DFT results

* Sr₃Sc₂O₆ (strontium scandium oxide) [I4/mmm, No. 139], (001) in-plane biaxial strain of +2.4%, no out-of-plane cell relaxation: DFT-r2SCAN (remark: without LO-TO splitting) highest zone-center phonon 681 cm-1
* MgSe (magnesium selenide) [R3m, No. 160]: DFT-r2SCAN density 3.261 g/cm³, mean distance to the nearest neighbour 2.574 Å, lattice constant a 4.213 Å, lattice constant c 41.05 Å, mean distance from the Se site to its 4 nearest neighbours 2.575 Å [experimental value: MgSe (phase not stated): density = 4.21 g/cm³]
* Mg2ZnS3 [P63/mcm]: DFT-HSE06 calculated smallest direct gap 3.303 eV
* TiHf₂S₃Se₃ [R3, No. 146]: vdW-DF3-opt2 formation energy -1.48 eV/atom